tetragonal Ti₄CoRu₅Ir₂Al₄ (space group No. 107), two solute atoms far from each other / r²SCAN+SOC (remark: doubtful: it includes the strain energy of another functional's geometry) / pair interaction energy (negative = attractive): 0.204 eV